compound  system  theory  remark  result
a-HfO2 with 6.7 F/nm²  reaction Ru(tmm)(CO)3 → Ru(tmm)(CO)2* + CO (Ru(tmm)(CO)3 = tricarbonyl(trimethylenemethane)ruthenium) at a full inhibitor layer of butanethiol (bound by BuSH + F* → C4H9S* + HF; 4.2 per nm²), 1.19 nm² cell  r2SCAN+rVV10  a surface atom is drawn up, over an unknown barrier; an unconfirmed saddle; one patch of a glass that a learned potential made; the slab has a lower form  Bader partial charge on the reacting F atom in the transition-state structure -0.75 e; Bader partial charge on the reacting Ru atom in the transition-state structure 0.87 e; Bader partial charge on the reacting C atom in the transition-state structure 1.17 e
bare c-TaN(100) (distorted)  reaction Ru(EtCp)(dmpd) → C14H19Ru* + H* (by C-H scission, with the H going to the surface's N; Ru(EtCp)(dmpd) = (2,4-dimethylpentadienyl)(ethylcyclopentadienyl)ruthenium), 1.54 nm² cell  optB88-vdW//r2SCAN+rVV10  r2SCAN+rVV10 missed its lab check on barriers; a higher saddle may lie on the way; a structure isn't fully relaxed; its electronic state is in doubt; the ideal slab's distortion is peculiar to this cell  TS energy relative to separated reactants -1.36 eV
bare Ru(0001)  reaction C6H9* + H2O → BuCCH + OH* at a full inhibitor layer of 1-hexyne (bound by BuCCH → C6H9* + ½ H2; 6.3 per nm²), 1.57 nm² cell, gas at 10 Pa  transition-state theory on optB88-vdW//r2SCAN+rVV10  r2SCAN+rVV10 missed its lab check on layers' densities and losses; a higher saddle may lie on the way; a lower path may exist  Arrhenius activation energy at 250 °C, relative to the adsorbed state 1.25 eV; log10 k_fwd (k_fwd in s⁻¹, adsorbed reactant) at 250 °C -2.5; log10 of the reaction probability per surface collision at 250 °C -16.4
bare TiN(100) surface  tricarbonyl(trimethylenemethane)ruthenium adsorbed on a full inhibitor layer of dichlorodimethylsilane (bound by SiMe2Cl2 → SiC2H6Cl* + Cl*; 1.7 per nm²), 1.78 nm² cell, gas at 10 Pa  transition-state theory on optB88-vdW//r2SCAN+rVV10  not checked against measurements; its electronic state is in doubt; with estimated vibrations  lg θeq for molecular adsorption at 250 °C, with no reactions considered -2.3